When monoclinic Ca8Pd2Ag (space group Cm, monoclinic) is calculated with r2SCAN, the average volume of calcium atoms by Bader partitioning is 21.5 Å³, the average volume of palladium atoms by Bader partitioning is 59.0 Å³ and the average volume of silver atoms by Bader partitioning is 59.6 Å³.
We ran r2SCAN on hexagonal Ba3MgPt2O9 (space group P63/mmc, hexagonal) and found that its G is 49.3 GPa, its modulus of elasticity is 129 GPa, its Poisson coefficient is 0.31, its volumetric mass density is 7.76 g/cm^3, its bulk modulus is 114 GPa and its elastic anisotropy index Aᵁ is 0.57.
When orthorhombic Eu2AuGe3 (space group Fmmm, orthorhombic) is calculated with r2SCAN, the Eu 5d electron count per atom (filled states) is 1.6, the band center ε_5d − E_F of occupied Eu states is -3.22 eV, the Eu 4f electron count per atom (filled states) is 6.8, the band center ε_4f − E_F of occupied Eu states is -0.31 eV, the Au 5d electron count per atom (filled states) is 9.5 and the band center ε_5d − E_F of occupied Au states is -5.39 eV.
We ran r2SCAN on KEuMo2O8 (space group P-1) and found that its stiffness matrix element C11 is 103 GPa, its stiffness matrix element C12 is 35.2 GPa, its stiffness matrix element C13 is 31.6 GPa, its stiffness matrix element C22 is 96.5 GPa, its stiffness matrix element C23 is 34.2 GPa and its stiffness matrix element C33 is 75.6 GPa.